Calculated properties

Task: estimate the r2SCANh result for ordered Hf0.5Zr0.5O2 (space group #7).
Answer: theoretical min. direct gap 5.259 eV

Q: What does DFT-PBEsol give for LiPb (space group Fd-3m)?
A: The near-Fermi-level density of states (DOS, window half-width ≈ 0.2 eV) is 0.418 states/eV per atom.

Task: estimate the DFT (LDA) result for Pb2ZnSe3 (lead zinc selenide) (space group #164).
Answer: volume 23.8 A^3/atom

Task: estimate the PET-MAD-S 1.6 (machine-learned potential) result for Al5PAs2Sb2 (space group Cm) (+2.4% uniaxial strain along [001]).
Answer: strain energy per atom 4.930 meV/atom and longitudinal stress in uniaxial tension (+) or compression (−) 2.669 GPa

Q: What does DFT-PBEsol give for Ba2ZrSnO6 (barium zirconium tin oxide) (space group #225)?
A: The unit cell dimension a is 8.301 Å, the density ρ is 6.742 g/cm3 and the nearest-neighbor distance averaged over all atoms is 2.244 Å.

Q: What does DFT-PBEsol give for PbGe3Si2N8 (space group C2)?
A: The conduction-band effective mass is 0.25 m_0.

Task: estimate the DFT (LDA) result for ScBN2 (space group P-6m2).
Answer: mean magnitude of the group velocity on the Fermi surface 2.059 10⁵ m/s

Q: What does PET-OMAD-S (machine-learned potential) give for Sc5InN6 (scandium indium nitride) (space group #12) (remark: without LO-TO splitting)?
A: The ω_max(Γ) is 639 cm⁻¹.

Task: estimate the DFT-PBE result for a 2D sheet of Al2BN3 (+1% equibiaxial in-plane strain).
Answer: E_vac − E_VBM 5.32 eV

Task: estimate the DFT-r2SCAN result for CdZnO2 (space group P3m1).
Answer: volume 13.9 A^3/atom

Q: What does SevenNet-0 (machine-learned potential) give for MgZnAsI (space group P3m1)?
A: The volume is 31.4 A^3/atom.

Task: estimate the DFT-PBEsol result for the Ti-Ta compound TiTa (space group #166).
Answer: volume 17.4 A^3/atom

Q: What does DFT (LDA) give for a 2D sheet of PdTa2S5 (palladium tantalum sulfide) (fixed PdTa2Se5 cell)?
A: The E_vac − E_VBM is 5.85 eV.

Task: estimate the DFT-PBE result for RePdAgIn (space group F-43m) (at 4 GPa).
Answer: volume 17.0 A^3/atom

Task: estimate the DFT-PBEsol result for ordered In0.5GaAl0.5O3 (space group #146) (+2.4% (0001) biaxial strain) (remark: doubtful).
Answer: directionally averaged hole effective mass (harmonic mean) 1.713 m_0

Q: What does DFT-PBE give for Al3In5O12 (space group P1)?
A: The ΔE_f is -2.03 eV/atom.